DFT results

Li3N [P6/mmm], +1% biaxial strain in the (0001) plane
functional: HSE06@PBE
theoretical E$_{gap}$: 2.05 eV
observed: unstrained Li3N (P6/mmm): band gap 2.2 eV (300 K)

NiBi4 [P4/nbm]
functional: MACE-MPA-0 (machine-learned potential)
volume: 27.7 Å³ per atom